Simulation summary

GFN1-xTB (tight binding) run on Al3P2As [P3m1] finished: compression modulus = 69 GPa